Calculated properties

At the r2SCAN level, MnMgSe₂ [R3m] shows an average spin moment ms per Mn site including the moments it induces of 4.9 μB.

At the r2SCAN+rVV10 level, PbLiNaBr₄ [Imma] shows a hole eff. mass (c direction) of 0.59 m_e, an a-axis hole mass mh,a of 2.2 m_e and a m*h,b of 2.5 m_e.

According to r2SCAN, SnPd₃Sb [Cm] has a free-carrier plasma frequency of 4.82 eV, a Fermi-surface rms average of vF of 6.83 ×10⁵ m/s, a ρ0 × λ of 15.1 ×10⁻¹⁶ Ω m², a minimum plasma frequency of 3.92 eV, a maximum Drude plasma frequency of 5.34 eV and a ρλ product along the best axis of 13.1 ×10⁻¹⁶ Ω m².

At the r2SCAN+U level, Mn₁₁Cu₇O₂₄ [P1] shows a mean atomic volume of 10.4 Å³ per atom.